| compound | case | functional | remark | result |
|---|---|---|---|---|
| otherwise H-terminated Ge(001)-(2×1) | reaction SiF4(g) → SiF3* + F* (dissociative adsorption) at the two atoms of one dimer (bare Ge and bare Ge), 2.56 nm² cell | HSE06-D3(BJ)//r2SCAN+rVV10 with a ωB97M-V cluster correction | r2SCAN+rVV10 missed its lab check on barriers | activation energy from the adsorbed state 0.64 eV; ΔE‡ measured from the infinitely separated reactants 0.33 eV; reverse reaction barrier 1.05 eV; energetic span of the reaction path (largest rise from any state to a later one) 0.64 eV |
| (101) surface of α-cristobalite SiO<sub>2</sub> with 4.9 Q³ silanols per nm² | reaction O-H* + SiHMe3 → O-SiMe3* + H2 (first ligand exchange), 1.63 nm² cell | rev-vdW-DF2//r2SCAN+rVV10 | r2SCAN+rVV10 missed its lab check on barriers | activation energy from the adsorbed state 1.53 eV; energy of the activated complex with the isolated reactants taken as zero 1.13 eV; activation barrier for the reverse reaction, starting from the adsorbed products 2.50 eV; largest energy rise from any state to any later state along the reaction coordinate, including product desorption 1.53 eV |
| (100) silicon with a 2×1 dimer reconstruction and every dimer atom singly F-terminated | etch step F2(g) → F (on a further Si) + F (on the site's own Sn and its neighbour Si), with the surface's Sn-Si parted (the first reaction of F2 near the Sn-Si back bond of (*Si)2(*SiF)SnF; Sn in place of the reacting Si atom), 1.18 nm² cell | r2SCAN+rVV10 | this method missed its lab check on barriers; another bond may react more easily; no saddle was found; the barrier from the intact adsorbed state is unknown | barrier height above the first point on the reaction path 0.00 eV |
| (001)-oriented SnF<sub>4</sub> surface | ligand transfer F* + Sn(acac)2 → acac* + SnF(acac), which hands acac to a top Sn atom (originally bonded to 6 F), 1.65 nm² cell | ωB97M-V//r2SCAN+rVV10 | r2SCAN+rVV10 missed its lab check on barriers; a higher saddle may lie on the way; the saddle covers only a later part of the step | forward activation energy, relative to the initial state (IS) 0.16 eV; relative energy of the transition state, with the separated reactants as zero -1.64 eV; maximum energy climb along the path through desorption, from any state to a later one 0.97 eV |
| hydroxylated monoclinic HfO2(-111), with 2.3 terminal OH and 2.3 bridging OH per nm² | reaction O-H* + O-SiH2(NEt2)* → (O)2SiH2* + HNEt2 (later ligand exchange; following O-H* + SiH2(NEt2)2 → O-SiH2(NEt2)* + HNEt2; the grafted Si is bonded to one O of the surface), 1.31 nm² cell | r2SCAN+rVV10 | this method missed its lab check on barriers; other bonds change too | activation energy E<sub>a</sub> 0.72 eV; activation barrier for the reverse reaction, starting from the adsorbed products 0.22 eV |
| β-Si<sub>3</sub>N<sub>4</sub>(0001) terminated with 6.0 NH<sub>2</sub>/nm² and 6.0 NH/nm² | etch step (*N)2TiF2 + HF(g) + H2O(g) → (*N)TiF3 + *NH + H2O(g) (HF breaking the Ti-N back bond, with H2O as the proton's relay; once the site has reacted with 1 HF; Ti in place of the reacting Si atom; the site also has a dative bond to *NH2), 1.50 nm² cell | ωB97M-V//r2SCAN+rVV10 | r2SCAN+rVV10 missed its lab check on barriers | activation energy from the adsorbed state 0.89 eV; relative energy of the transition state, with the separated reactants as zero -0.39 eV; reverse activation energy from an intermediate 1.01 eV |
| non-crystalline Si<sub>2</sub>N<sub>2</sub>O | reaction Si-O + H2S → Si-SH + H-O of one molecule with one Si-O bond, at one 1.61 Å bond picked as typical, with the attacked Si bonded to 1 O and 3 N, and the leaving O to 2 Si at an angle of 163° to the bond | r2SCAN on r2SCAN+rVV10 geometries | barely checked against measurements; a learned potential made the glass; other bonds change too; probably about 0.2 eV too low, to judge by coupled cluster on molecules; the highest of 2 saddles; includes the molecule's move from another atom, where it may react more easily; a higher saddle may lie on the way | E<sub>TS</sub> − E(lowest state of the molecule beside the bond) 2.61 eV |
| hydroxylated α-Al<sub>2</sub>O<sub>3</sub> (0001) with a bridging OH density of 15.3 nm⁻² | reaction O-H* + Ti(OMe)4 → O-Ti(OMe)3* + MeOH (first ligand exchange), 1.37 nm² cell | HSE06-D3(BJ)//r2SCAN+rVV10 | r2SCAN+rVV10 missed its lab check on barriers; a higher saddle may lie on the way | activation energy from the adsorbed state 0.68 eV; energy of the activated complex with the isolated reactants taken as zero -0.77 eV; activation barrier for the reverse reaction, starting from the adsorbed products 0.92 eV; largest energy rise from any state to any later state along the reaction coordinate, including product desorption 0.76 eV |
| 3C-SiC(001)-2×1 with H on all other surface sites | reaction Br* + H* → HBr(g) (recombinative desorption) at the two atoms of one dimer (Si-Br and Si-H), 1.52 nm² cell | HSE06-D3(BJ)//r2SCAN+rVV10 | r2SCAN+rVV10 missed its lab check on barriers; no saddle was found | forward activation energy 4.16 eV |
| H-covered InN(000-1) | reaction InCH3(g) + H* → InH(CH3)* (insertion in a surface bond) at a surface N atom, H on three top atoms in four, 1.30 nm² cell | RPBE//r2SCAN+rVV10 | not checked against measurements | activation energy from the adsorbed state 1.54 eV; ΔE‡ measured from the infinitely separated reactants 0.98 eV; reverse reaction barrier 0.86 eV |
| amorphous InGaZnO4 with 6.9 OH per nm² | reaction O-H* + SnCl4 → O-SnCl3* + HCl (first ligand exchange), 1.16 nm² cell | RPBE//r2SCAN+rVV10 | r2SCAN+rVV10 missed its lab check on barriers; a higher saddle may lie on the way; no saddle was found; one patch of a glass that a learned potential made; other bonds change too | activation energy from the adsorbed state 0.62 eV |
| Si<sub>0.5</sub>Ge<sub>0.5</sub>(100)-(2×1):H (one H per dimer atom) | etch step (*Ge)(*Si)(*SiH)Ge(OH) + H2O(g) → (*Ge)(*Si)Ge(OH)2 + *SiH2 (H2O breaking the Ge-Si dimer bond), at the Ge that starts bonded to O at 1.81, Si at 2.40, Si at 2.48 and Ge at 2.45 Å, whose 2.48 Å bond breaks, 1.22 nm² cell | HSE06-D3(BJ)//r2SCAN+rVV10 with a ωB97M-V cluster correction | r2SCAN+rVV10 missed its lab check on barriers; one random arrangement of the alloy | activation energy from the adsorbed state 1.49 eV; transition-state energy minus the sum of the isolated reactant energies 1.03 eV; activation energy of the reverse reaction 1.44 eV |
| hydrogen-covered AlN(0001) | reaction B(C2H5)3(g) + H* → B(C2H5)2* + C2H6(g) (exchange with a surface group; the molecule's C atom bonds to the surface group's H atom, and the rest of the molecule stays on the surface) at a surface Al atom, H on three top atoms in four, 1.00 nm² cell | r2SCAN+rVV10 | not checked against measurements | activation energy from the adsorbed state 1.33 eV; energy of the activated complex with the isolated reactants taken as zero 0.30 eV; activation barrier for the reverse reaction, starting from the adsorbed products 0.98 eV; largest energy rise from any state to any later state along the reaction coordinate, including product desorption 1.33 eV |
| chlorinated rutile TiO<sub>2</sub>(110) surface with 2.6 terminal and 2.6 bridging Cl atoms per nm² | etch step *TiCl + HF(g) → *TiCl-F + H (on 1 O) (HF splitting its H-F bond), 1.15 nm² cell | HSE06-D3(BJ)//r2SCAN+rVV10 | not checked against measurements; a barrierless path may exist; a higher saddle may lie on the way; includes the strain of a crowded layer; sensitive to the slab's thickness; the saddle covers only a later part of the step; the saddle may be that of another motion | activation energy from the adsorbed state 0.33 eV; relative energy of the transition state, with the separated reactants as zero -0.54 eV |
| bixbyite-structured Y<sub>2</sub>O<sub>3</sub> (111) surface without adsorbates | etch step *OH + *OH → *O + H2O(g) (H2O forming from OH and a neighbouring OH; once the site has reacted with 2 HCl), 1.94 nm² cell | RPBE//r2SCAN+rVV10 | not checked against measurements; the initial surface may have a lower form; the saddle may be that of another motion | reaction barrier height 1.94 eV; E<sub>a</sub>,rev (from adsorbed products) 0.05 eV |
| borophosphosilicate glass with three B and two P to 14 Si (modelled as Si28B6P4O75) | reaction P=O + HCl → P(Cl)-OH of one molecule with one P=O bond, at one 1.45 Å bond picked as typical, with the attacked P bonded to O at 1.45, O at 1.56, O at 1.56 and O at 1.58 Å, and the double bond's O to 1 P | rev-vdW-DF2 on r2SCAN+rVV10 geometries | barely checked against measurements; the glass is a bond-switching model; probably about 0.2 eV too low, to judge by coupled cluster on molecules | E<sub>TS</sub> − E(lowest state of the molecule beside the bond) 1.27 eV |